DFT results

| formula | system | functional | remark | result |
|---|---|---|---|---|
| w-aluminium nitride | C<sub>i</sub>, defects of charge -2 at 1×10²⁰ cm⁻³, no scattering by free electrons or holes, mean over crystal directions | r²SCAN + T-matrix and Boltzmann transport | this method missed its lab check on dopants that give free carriers; the defect's scattering is probably a little low | suppression of the phonon thermal conductivity at 300 K 59 %; extra thermal resistivity at T = 300 K 4.1 m K/kW |
| amorphous Al<sub>2</sub>O<sub>3</sub> with 7.2 OH/nm² | reaction O-[C3H9Si]* + GaMe3 → O-GaMe2* + [C3H9Si]Me (GaMe3 = trimethylgallium) at a full inhibitor layer of (dimethylamino)trimethylsilane (bound by SiMe3(NMe2) + H* → SiC3H9* + C2H7N; 2.7 per nm²), less one molecule per cell,, 1.11 nm² surface unit cell | HSE06-D3(BJ)//r²SCAN+rVV10 | not checked against measurements; an unconfirmed saddle; one patch of a glass that a learned potential made; the slab has a lower form | E<sub>TS</sub> relative to the separated reactants 0.99 eV; reaction barrier from the adsorbed state 2.30 eV |
| Ti<sub>35</sub>Si<sub>22</sub>N<sub>43</sub> in the amorphous state | non-spin-polarized DFT | PBEsol on rescaled r²SCAN cells | not checked against measurements; a learned potential made the glass | volumetric mass density 4.05 g/cm^3 |
| O vacancy in the vicinity of the a-In<sub>3</sub>GaZn<sub>2</sub>O<sub>8</sub>/a-Al<sub>2</sub>O<sub>3</sub> interface | d = 5.2 Å from interface 2 into a-In<sub>3</sub>GaZn<sub>2</sub>O<sub>8</sub>, first shell 2 In / 2 Zn | TASK | one site in one model; a lower structure may be missing; the same calculation in HSE06 missed its lab check | defect effective U parameter centered on charge state +1 -1.15 eV |
| low-density amorphous InGaZnO<sub>4</sub> (4.75 g/cm³) | Zn atom (bonded to 4 O at 1.94 to 2.01 Å), pristine structure from quench run 5 | LAK on r²SCAN geometries | such values missed their lab check; a learned potential made the glass | C_Q (e²qQ/h) of ⁶⁷Zn -14.4 MHz |
| gas-phase ion-pair formation e⁻ + HtBu-amd → CH3C(NH)NC(CH3)3⁻ + tBu⁺ + e⁻ | parent molecule: N,N'-di-tert-butylacetamidine | B2GP-PLYP-D3(BJ)//ωB97X-D3(BJ) | not checked against measurements | thermodynamic threshold (T = 0 K) 7.88 eV |
| Cl adsorbed on clean RuAl(110), coverage 8.0 nm⁻² | removal of one surface atom as Ru(g), surface unit cell of 1.00 nm² | rev-vdW-DF2//r²SCAN+rVV10 | not checked against measurements; an upper bound; r2SCAN+rVV10's magnetism here may be an artefact | E<sub>rem</sub>, lowest value among the sites found, any ligands sourced from the surface 7.02 eV |
| amorphous In-Ga-Zn oxide (In:Ga:Zn = 1:1:2) | O atom (bonded to 1 In, 1 Ga and 2 Zn; 2.80 Å from the defect) at an O vacancy holding one H (charge -1; as H on metal; the missing O was bonded to 2 Ga and 1 Zn; nearest metals Ga at 1.6 Å, Zn at 2.0 Å, In at 3.0 Å, Zn at 3.2 Å and Zn at 3.4 Å) | LAK on r²SCAN geometries | such values missed their lab check; a learned potential made the glass; it may ionize in a larger cell; metals trap two of the electrons, and in HSE06 such forms are almost never as stable as charge +1; includes a lasting rearrangement of the glass | ¹⁷O quadrupolar coupling constant C_Q 2.22 MHz |